clean RuAl(110) surface, surface Ru atom (bonded to 6 Al and 4 Ru, and to Ru of the adsorbate; 0.1 Å above the adsorbate-free surface's top heavy atom) beside intact adsorbed RuCp2, at a coverage of 1.00/nm² | RPBE ΔSCF on r2SCAN+rVV10 geometries (remark: its lab check passed, but had no case like this; partly dissociated, with a bond stretched by over 18%; at best metastable, as a reacted form is lower) | ΔE_B(Ru 3d5/2) relative to the substrate line -0.13 eV
Si₀.₅Ge₀.₅(100) with Si–OH and Ge–H on every dimer, alternating sides along the dimer row, Ru atom (bonded to 4 O) of intact adsorbed RuO4, at a coverage of 0.82/nm² | HSE06 ΔSCF on r2SCAN+rVV10 geometries (remark: not checked against measurements; one random arrangement of the alloy; at best metastable, as a reacted form is lower; a bond of the surface opens; less sure, as electrons probably drifted into a level that the hole pulls down; less sure for a transition metal in a compound) | XPS chemical shift of Ru 3d5/2 vs. Ru bonded to 4 O in RuO₄(g) -7.09 eV